Calculated properties

Formula, Space group, Method, Remark, Mixing energy relative to B₂NP and B₂NAs in the Pmn21 structure [meV/atom]
B4N2AsP, Pm, optPBE-vdW, doubtful: the cell and its end members may not have kept one structure, 8.730